First-principles data

formula & system & theory & remark & shortest bond length Hf-O [Å] & longest bond length Hf-O [Å] & bond length Hf-F (to the adsorbate) [Å] \\
\hline
hydroxylated monoclinic HfO$_{2}$ (001) facet with 7.6 μ-OH groups per nm² & surface Hf atom (bonded to 6 O, and to F of the adsorbate; 1.1 Å below the adsorbate-free surface's top heavy atom) beside intact adsorbed HF, coverage 0.95 × 10¹⁴ cm⁻² & r2SCAN+rVV10 & at best metastable, as a reacted form is lower & 1.98 & 2.25 & 2.42 \\